Calculated properties

compound  space group  system  measured  theory  remark  computed band gap [eV]
Cu5NiSn2  R3m  -  -  DFT (LDA)  -  0.0
trigonal CoCu3Al6  #156  -  -  HSEsol  -  0.0
Hf4ZrS9Te  P3m1  -0.5% biaxial strain in the (0001) plane  -  HSE06+D3(BJ)  -  0.0
tetragonal CsRb2RhO4  #119  -3% [001] uniaxial strain, lateral dimensions fixed  -  PBEsol+DMFT  -  0.0
Ca3HfTiO7  I4mm  at 4 GPa  -  hybrid DFT (HSE06)  -  3.3
tetragonal Pb4CdS3Se2  #139  -2.4% uniaxial deformation along [001]  -  evGW0@r2SCAN  -  1.0
RuN3O3Br  P63mc  on the lattice of FeN3O3Br  -  HSE06+D3  -  2.1
orthorhombic GaAlPAs  #25  (001) plane strained biaxially by -3%, remaining dimensions unchanged  -  sX-LDA  -  1.3
LuCuO3  Pbcm  -  -  r2SCAN+D4  -  1.0
rhombohedral C3H12GaN  #160  at 8 gigapascals  -  DFT (LDA)  -  4.9
Ba5Mg  Cmmm  -  -  DFT-PBEsol  -  0.0
La2Al2Pb3Ge  P3m1  -0.8% uniaxial strain along [11-20]  -  DFT (r2SCAN)  -  0.0
WAs4  C2/c  -  -  rMS-RPBEl  -  0.0
tetragonal YAg2Pb2  #139  -  -  HSE12s  -  0.0
monoclinic C20H8S2  #14  -  -  r2SCAN+D3(BJ)-ATM  -  2.1
tetragonal Cr2B  #140  -1% biaxial strain parallel to (001)  unstrained Cr2B (tetragonal, I4/mcm): band gap 0 eV (metallic, no gap)  hybrid DFT (HSE06)  -  0.0
hexagonal MnGa2Al6  #189  P-62m-ordered, unlike-pair fraction 0%  -  HISS  -  0.0
orthorhombic Zr3NbTi2Ge4  #38  -1.6% biaxial strain parallel to (100)  -  WC  -  0.0
triclinic C28H30O2S2  #2  at 2 gigapascals  -  DD-r2SCANH  -  2.2
Ni5PbAs  P4/mmm  on the lattice of Ni5GeAs  -  OFR2  -  0.0
tetragonal Ag4NpO5  #87  -  -  hybrid DFT (HSE06)  -  0.0
orthorhombic Ag2Se3  #43  -  -  HSEsol  -  0.4
tetragonal TaW7  #123  (100) plane strained biaxially by +2%, remaining dimensions unchanged  -  DFT (LDA)  -  0.0
NbWTe4  -  2D sheet  -  WC  -  0.0
Mo2Co2Al  Immm  on the lattice of Ti2Co2Al  -  hybrid DFT (HSE06)  -  0.0
orthorhombic RbAg2TlSe2  #51  -  -  hybrid DFT (HSE06)  -  1.1
monoclinic C10H6Tl2F4N4  #12  at 2 gigapascals  -  DD-r2SCANH  -  3.9
Ti2NbVSi4  Pmmm  -1.5% biaxial strain in the (010) plane  -  hybrid DFT (HSE06)  -  0.0
Fe5GaSn2  I4/mmm  -  -  DFT (LDA)  doubtful: it relaxed to a cell whose proportions differ from the given one's by over 8%  0.0
hexagonal ScCuPb  #189  +0.8% biaxial strain parallel to (10-10)  -  TASK  -  0.0
tetragonal RuCuAl3  #107  +2.25% [110]/[001] shear strain  -  DFT-PBEsol  -  0.0
tetragonal SrHg3Ga  #107  -  -  DFT-PBEsol  -  0.0